First-principles data

- MnCo4Al5 (P4/mmm): optPBE-vdW (remark: doubtful: it includes the strain energy of another functional's geometry) energy of formation -0.5 eV/atom
- MgV4GaC2 (P-6m2): r2SCAN+D3(BJ)-ATM energy of formation -0.5 eV/atom
- Ba4SnP (P4/mmm): r2SCAN+SOC (remark: doubtful: it includes the strain energy of another functional's geometry) energy of formation -0.9 eV/atom
- Sc5PdNi4 (P4/mmm): r²SCAN energy of formation -0.6 eV/atom
- Li5SbO5 (C2/m): N12 energy of formation -1.9 eV/atom
- TiSn2S2Se4 (C2/m): PET-OMat-S (machine-learned potential) (remark: doubtful: it includes the strain energy of another functional's geometry) energy of formation -0.6 eV/atom
- NbMo3Co3 (P-6m2): HSE energy of formation 0.3 eV/atom
- TaNbN (P-3m1): mBEEF (remark: doubtful: it includes the strain energy of another functional's geometry) energy of formation -0.8 eV/atom
- ordered Mg0.2Cd0.8S0.6Te0.1Se0.3 (Pm): PBEsol+D3(BJ) (remark: doubtful: it includes the strain energy of another functional's geometry) energy of formation -0.7 eV/atom
- CuBSTe (I212121): r2SCAN+D3(BJ) (remark: doubtful: it includes the strain energy of another functional's geometry) energy of formation -0.1 eV/atom
- Sc6MgZnO2 (Fm-3m): HSE energy of formation -1.3 eV/atom
- Hf2TiNi (P4/mmm): GGA-PBEsol energy of formation -0.2 eV/atom